Calculated properties

Task: estimate the DFT (LDA) result for SiSSe (P21/c) (+2% uniaxial strain along [001]).
Answer: volume per atom 23.5 Å^3/atom

Q: What does MACE-MPA-0 (machine-learned potential) give for Pb<sub>2</sub>ZnS<sub>3</sub> (I4/mmm)?
A: The E<sub>f</sub> is -0.48 eV per atom.